Computed values

1. hexagonal AlN (aluminum nitride) (space group P6₃mc, No. 186), Be interstitial at the c-type screw TD, Burgers vector b = [0001], ξ ∥ [0001], most stable core structure found, defect spacing of 10.0 Å along the dislocation line: r²SCAN nearest-neighbour distance of Be in the bulk, charge state +2 1.66 angstrom, q_Löwdin(Be), bulk, defect charge +2 1.62 e